DFT results

PET-MAD-S 1.6 (machine-learned potential) gives Ca3IrSn3 (space group C2/m, #12) (remark: without LO-TO splitting) a highest phonon wavenumber at q = 0 (without LO–TO splitting) of 203 cm⁻¹. DFT-PBEsol gives a (010)-oriented surface of Ir3Zn2Ga (space group Cmmm, #65) (12.7 Å film) a surface energy of 2.15 J/m².